Simulation summary

formula & case & functional & result \\
\hline
gas-phase reaction WF6 + SiH3OSiOSiH3 → W(SiF(OSiH3)2)F5 & second reactant: a molecular model of a twofold Si, which is a silylene; surface modeled: silica & ωB97X-D3(BJ) & Hirshfeld partial charge on W in the reaction product 0.82 e; reaction-centre Si charge in the product by Hirshfeld partitioning 0.48 e \\
bimolecular gas-phase addition step SiH₄ + WO₂Cl₂ → WO(SiH₃)(OH)Cl₂ & - & ωB97X-D3(BJ) & Hirshfeld partial charge on W in the reaction product 0.64 e \\